Calculated properties

formula & symmetry & case & functional & result \\
\hline
TaTi3S4Se4 & P3m1 & - & r2SCAN+D3(BJ) & density of states within about 0.4 eV of the Fermi level 0.488 states/eV per atom; shear modulus (Hill average) 21.61 GPa; Young's modulus (Hill average) 55.70 GPa; elastic constant C11 155.7 GPa; elastic constant C12 51.39 GPa; elastic constant C13 13.78 GPa \\
Sr2Ca2Ru4SiGe3 & I4mm & +0.8% biaxial strain in the (001) plane & HSE06 hybrid DFT & density of states within about 0.4 eV of the Fermi level 0.246 states/eV per atom; energy relative to the unstrained cell 1.733 meV/atom; mean in-plane stress, positive in tension 1.501 GPa \\
Cd3Mn3Se4Te2 & P3m1 & on the lattice of Mg3Mn3Se4Te2 & DFT (PBEsol) & density of states within about 0.4 eV of the Fermi level 0.323 states/eV per atom; spin polarisation near the Fermi level -67.08 %; largest spin moment on one atom 4.306 μB \\
TiTa2W3N6 & P3m1 & - & optB88-vdW & density of states within about 0.4 eV of the Fermi level 0.383 states/eV per atom \\
Al3PNSb & P3m1 & - & HSE06 hybrid DFT & density of states within about 0.4 eV of the Fermi level 0.120 states/eV per atom; elastic constant C11 39.81 GPa; elastic constant C12 112.1 GPa; elastic constant C13 64.45 GPa; elastic constant C33 192.3 GPa; elastic constant C44 21.75 GPa \\
Ca2La4Pd3Pt3 & I4/mmm & - & optB88-vdW & density of states within about 0.4 eV of the Fermi level 0.592 states/eV per atom \\
Sn3C2Ge & Cm & - & r2SCAN+SOC & density of states within about 0.4 eV of the Fermi level 0.061 states/eV per atom \\
TaNbMo10 & C2/m & - & r2SCAN meta-GGA & density of states within about 0.4 eV of the Fermi level 0.504 states/eV per atom; highest zone-centre vibration of the computed cell 272.6 cm⁻¹; energy of mixing from NbMo5 and TaMo5 in the Cmmm structure 0.069 meV/atom \\